Crystal & System & Functional & Result \\
\hline
sapphire (alumina) & Mg atom occupying an Al lattice site, charge 0, spin 1/2, about C1 symmetry, nucleus: Al with 6 O at 1.83 to 1.98 Å, 1.87 Å from the atom with the most spin & PBEsol on HSE06 geometries & ²⁷Al nuclear quadrupole coupling constant (NQCC) -2.67 MHz; Voronoi spin population of the atom -0.004 electrons \\
wurtzite aluminum nitride & Si atom occupying a N lattice site, charge +2, spin 3/2, about C3v symmetry, nucleus: Al with 4 N at 1.86 to 2.11 Å, 1 Si at 2.42 Å and 3 Al at 2.61 Å, 2.42 Å from the atom with the most spin & HSE & ²⁷Al nuclear quadrupole coupling constant (NQCC) 12.5 MHz; EFG asymmetry parameter η 0.00; Voronoi spin population of the atom 0.073 electrons; s contribution to the site's PAW-sphere spin magnetisation -0.004 electrons; p contribution to the site's PAW-sphere spin magnetisation 0.013 electrons; d-projected spin magnetization within the atom's PAW sphere 0.019 electrons \\